Ta(CH3OH)N adsorbed on N-terminated ε-TaN(10-11) was studied in rev-vdW-DF2, where its shortest interfacial Ta–N bond, adsorbate Ta to surface N equals 2.18 Å, its d_min(Ta_ads-Ta_surf) equals 2.67 Å, its shortest interfacial N–Ta bond, adsorbate N to surface Ta equals 2.06 Å, its C–H bond length in the adsorbate equals 1.10 Å, its Ta–O bond length in the adsorbate equals 2.19 Å and its C–O bond length in the adsorbate equals 1.45 Å.